Computed values

| Crystal | Symmetry | Method | B0 [GPa] |
|---|---|---|---|
| MnAlTi5TaO16 | Cmm2 | r2SCAN+U | 234 |
| tetragonal Zr₂Ge₂SbTe | P4/nmm | r2SCAN+rVV10 | 63 |
| tetragonal IrZn₂ | I4/mmm | r2SCAN meta-GGA | 173 |
| tetragonal Nb₂O₅ | P4/n | r2SCAN meta-GGA | 35 |
| WRePt2 | Pmm2 | r2SCAN meta-GGA | 334 |
| Th3TiN4 | Pmmm | r2SCAN meta-GGA | 191 |
| monoclinic Li₅Ag₄CuSc₆In₄O₂₀ | C2/m | r2SCAN meta-GGA | 116 |
| orthorhombic CsNa₂TlHfO₄ | Ima2 | r2SCAN+rVV10 | 30 |
| NbMo2O6 | P42/mnm | r2SCAN meta-GGA | 225 |
| monoclinic Ti₂GaAl₄Ge | C2/m | r2SCAN meta-GGA | 117 |
| Pd2PtAl6 | P3m1 | r2SCAN meta-GGA | 115 |
| orthorhombic Cs₃VO₄ | Pnma | r2SCAN meta-GGA | 30 |